Task: estimate the PBE result for tetragonal BaSrTi₂O₆ in P4/mmm, tetragonal (+1% [110] uniaxial strain).
Answer: strain-induced change in total energy 0.818 meV/atom and tension-positive uniaxial stress 2.251 GPa

Q: What does MACE-MPA-0 (machine-learned potential) give for trigonal In₃AlGa₂N₆ in P31m, trigonal (-1.5% [0001] uniaxial strain)?
A: The strain-induced change in total energy is 2.481 meV/atom and the tension-positive uniaxial stress is -3.861 GPa.

Task: estimate the r2SCAN+D3(BJ) result for trigonal SnGeSe₄ in P3̄m1, trigonal (biaxial ε∥ = +2%, (0001) plane).
Answer: volume per atom 25.1 Å3/atom

Task: estimate the HSE06 result for tetragonal perovskite PbTiO₃ (+3% strain along [100], no Poisson relaxation).
Answer: calculated minimum direct energy gap 3.920 eV

Task: estimate the r2SCAN result for monoclinic Be₂NiAgAl₂ in Pm, monoclinic (P = 12 GPa).
Answer: mean density of states in a window of roughly ±0.4 eV centred on EF 0.280 states/eV per atom

Q: What does revPBE give for monoclinic RuCo₂NiSi₈ in C2/m, monoclinic (+1% equibiaxial strain in (010), other strain components zero)?
A: The strain-induced change in total energy is 3.251 meV/atom and the avg. in-plane stress (+ = tension) is 3.288 GPa.

Task: estimate the HSE06@PBE result for orthorhombic BaPbHf₂O₆ in Pmm2, orthorhombic.
Answer: calculated VBM–CBM gap 4.99 eV

Task: estimate the PBE+D3(BJ) result for tetragonal CuSn₇O₈ in I4mm, tetragonal.
Answer: ΔHf -1.25 eV atom⁻¹

Task: estimate the MACE-MPA-0 (machine-learned potential) result for hexagonal CuGa₂SiN₄ in P6̄m2, hexagonal (biaxial ε∥ = +2.25%, (0001) plane).
Answer: volume per atom 10.8 Å3/atom

Task: estimate the PBE result for HfNi5 in F-43m (at 10 GPa).
Answer: net magnetic moment μ 0.05 μ_B/atom

Task: estimate the WC result for monoclinic PtNi₃GeSi₃ in Pm, monoclinic (biaxial ε∥ = +3%, (010) plane).
Answer: mean density of states in a window of roughly ±0.2 eV centred on EF 0.349 states/eV per atom

Q: What does RPBE give for Co3InN in Pm-3m (+2% uniaxial strain along [111])?
A: The net magnetic moment μ is 0.60 μ_B/atom.

Q: What does PBEsol give for monoclinic Fe₃CoB₄ in Pm, monoclinic (-2.4% [010] uniaxial strain)?
A: The net magnetic moment μ is 0.42 μ_B/atom.

Task: estimate the PBEsol result for monoclinic ScGaO₃ in C2/m, monoclinic ([001], [010] shear strain component = +3.38%).
Answer: strain-induced change in total energy 2.466 meV/atom and σ_shear 1.974 GPa

Task: estimate the SevenNet-0 (machine-learned potential) result for tetragonal NiCo₂TiAl₂ in P4̄m2, tetragonal.
Answer: ΔHf -0.04 eV atom⁻¹

Q: What does LDA give for trigonal MnAs₂O₆ in P3̄1m, trigonal?
A: The net magnetic moment μ is 0.56 μ_B/atom.